First-principles data

## La2Cu5Au5 in Pmmm
DFT-r2SCAN results
formation energy: -0.40 eV/atom

## Zr2Zn3Sn in Fmmm
DFT-r2SCAN results
formation energy: -0.40 eV/atom

## Mg₂MnPd₉ in P4/mmm
DFT-r2SCAN results
formation energy: -0.43 eV/atom

## Ba₂GaGeAs in P2₁/m
r2SCAN+rVV10 results
formation energy: -0.87 eV/atom

## CsLiBeH₄ in P2₁/m
DFT-r2SCAN results
formation energy: -0.37 eV/atom

## BaAgAuZn₂ in Imm2
DFT-r2SCAN results
formation energy: -0.35 eV/atom

## Ra4CaS5 in R-3m
r2SCAN+rVV10 results
formation energy: -2.28 eV/atom

## Li₆CdPb in R3̄m
DFT-r2SCAN results
formation energy: -0.29 eV/atom

## YCoSi in I4/mmm
DFT-r2SCAN results
formation energy: -0.67 eV/atom

## LaFeZn11 in C2/m
DFT-r2SCAN results
formation energy: -0.17 eV/atom

## Sr5Bi3H in I4/mcm
r2SCAN+rVV10 results
formation energy: -1.08 eV/atom

## Ni₄PdPt₄ in I4/mmm
DFT-r2SCAN results
formation energy: -0.06 eV/atom